Calculated properties

formula; symmetry; method; result
Cu7Pd5; C2/m, No. 12; DFT-r2SCAN; "minimum Pd–Cu interatomic distance 2.55 Å; smallest copper–copper separation d_min 2.59 Å"
CsNaFe9P6O24F2; P-1, No. 2; r2SCAN+U; "minimum P–O interatomic distance 1.52 Å; minimum Fe–O interatomic distance 1.99 Å; minimum Fe–F interatomic distance 2.15 Å; minimum Na–O interatomic distance 2.50 Å; minimum Cs–O interatomic distance 3.14 Å"
ZrFr2Te3; Cmcm, No. 63; r2SCAN+rVV10; "minimum Zr–Te interatomic distance 2.71 Å; minimum Fr–Te interatomic distance 3.86 Å"
Mo2K3O7Br; P63/mmc, No. 194; DFT-r2SCAN; "minimum Mo–O interatomic distance 1.74 Å; minimum K–O interatomic distance 2.76 Å; minimum K–Br interatomic distance 3.27 Å"
NbLi3O4; I4/mmm, No. 139; DFT-r2SCAN; "minimum Nb–O interatomic distance 1.91 Å; minimum Li–O interatomic distance 2.05 Å"
La4CSe2S; P2/m, No. 10; r2SCAN+rVV10; "minimum La–C interatomic distance 2.73 Å; minimum La–S interatomic distance 2.91 Å; minimum La–Se interatomic distance 3.01 Å"
Rb2AsF6Br; C2/m, No. 12; DFT-r2SCAN; "minimum As–F interatomic distance 1.73 Å; minimum Rb–F interatomic distance 2.96 Å; minimum Rb–Br interatomic distance 3.58 Å"
Pd8V2Hf; C2/m, No. 12; DFT-r2SCAN; "minimum V–Pd interatomic distance 2.66 Å; minimum Hf–Pd interatomic distance 2.76 Å"
PtC10N2H8Cl2F2; P-1, No. 2; r2SCAN+rVV10; "minimum H–C interatomic distance 1.08 Å; minimum C–F interatomic distance 1.34 Å; minimum N–C interatomic distance 1.34 Å; minimum N–Pt interatomic distance 2.01 Å; minimum Pt–Cl interatomic distance 2.30 Å"
SrRb2CsBr5; Immm, No. 71; r2SCAN+rVV10; "minimum Sr–Br interatomic distance 2.86 Å; minimum Rb–Br interatomic distance 3.35 Å; minimum Cs–Br interatomic distance 4.03 Å"
ScTl2KCl6; R-3, No. 148; r2SCAN+rVV10; "minimum Sc–Cl interatomic distance 2.48 Å; minimum K–Cl interatomic distance 3.02 Å; minimum Tl–Cl interatomic distance 3.20 Å"
PtTi5; Cmmm, No. 65; DFT-r2SCAN; "minimum Ti–Pt interatomic distance 2.75 Å; smallest titanium–titanium separation d_min 2.75 Å"
Au4AgSc; C2/m, No. 12; DFT-r2SCAN; "minimum Ag–Au interatomic distance 2.87 Å; smallest gold–gold separation d_min 2.87 Å; minimum Sc–Au interatomic distance 2.87 Å"
Ag2Pd; I4/mmm, No. 139; DFT-r2SCAN; minimum Pd–Ag interatomic distance 2.81 Å
Re3CsS4Br2; P21/c, No. 14; r2SCAN+rVV10; "minimum Re–S interatomic distance 2.39 Å; minimum Re–Br interatomic distance 2.54 Å; minimum Cs–S interatomic distance 3.52 Å"
OsBa2O5; Pnma, No. 62; DFT-r2SCAN; "minimum Os–O interatomic distance 1.85 Å; minimum Ba–O interatomic distance 2.69 Å"
BaTlKCl6; P-31c, No. 163; r2SCAN+rVV10; "minimum Tl–Cl interatomic distance 2.61 Å; minimum Ba–Cl interatomic distance 3.08 Å; minimum K–Cl interatomic distance 3.10 Å"
Y3PtGe2; Pnma; DFT-r2SCAN; "minimum Pt–Ge interatomic distance 2.61 Å; minimum Y–Pt interatomic distance 2.87 Å"
AuPd3Ba8; R-3m, No. 166; r2SCAN+rVV10; "minimum Ba–Pd interatomic distance 3.15 Å; minimum Ba–Au interatomic distance 3.23 Å"
Ca4Bi2Te; I-42d; r2SCAN+rVV10; "minimum Ca–Bi interatomic distance 3.17 Å; minimum Ca–Te interatomic distance 3.22 Å"
Zn4CuY; Pmma, No. 51; DFT-r2SCAN; "minimum Cu–Zn interatomic distance 2.33 Å; minimum Y–Cu interatomic distance 2.78 Å"
Ni7Co3; C2/m, No. 12; DFT-r2SCAN; "smallest cobalt–cobalt separation d_min 2.39 Å; minimum Co–Ni interatomic distance 2.43 Å; smallest nickel–nickel separation d_min 2.44 Å"
Al2Na2SeS3; C2, No. 5; DFT-r2SCAN; "minimum Al–S interatomic distance 2.25 Å; minimum Al–Se interatomic distance 2.39 Å; minimum Na–S interatomic distance 2.77 Å"
RbPaNb2O8; P-3m1; DFT-r2SCAN; "minimum Nb–O interatomic distance 1.74 Å; minimum Pa–O interatomic distance 2.17 Å; minimum Rb–O interatomic distance 3.06 Å"
ZrMo3; P4/mmm; DFT-r2SCAN; "smallest molybdenum–molybdenum separation d_min 2.74 Å; minimum Zr–Mo interatomic distance 2.87 Å"
MnNa3Cl6; P21/c, No. 14; r2SCAN+U; "minimum Mn–Cl interatomic distance 2.32 Å; minimum Na–Cl interatomic distance 2.67 Å"
VPu2Tl3S6; C2/m, No. 12; DFT-r2SCAN; "minimum V–S interatomic distance 2.51 Å; minimum Pu–S interatomic distance 2.76 Å; minimum Tl–S interatomic distance 3.16 Å"
AcZnCsF6; Imma, No. 74; DFT-r2SCAN; "minimum Zn–F interatomic distance 2.01 Å; minimum Ac–F interatomic distance 2.44 Å; minimum Cs–F interatomic distance 3.05 Å"
SnCuMg; P63mc, No. 186; DFT-r2SCAN; "minimum Cu–Sn interatomic distance 2.66 Å; minimum Mg–Cu interatomic distance 2.70 Å"
La7Bi3N2; I4/mmm; r2SCAN+rVV10; "minimum La–N interatomic distance 2.41 Å; minimum La–Bi interatomic distance 3.42 Å"
La3Pd2Ge4; C2/m; DFT-r2SCAN; "minimum Pd–Ge interatomic distance 2.47 Å; minimum La–Ge interatomic distance 3.25 Å; minimum La–Pd interatomic distance 3.25 Å"
LiNaB4O7; Fdd2, No. 43; DFT-r2SCAN; "minimum B–O interatomic distance 1.35 Å; minimum Li–O interatomic distance 1.93 Å; minimum Na–O interatomic distance 2.30 Å"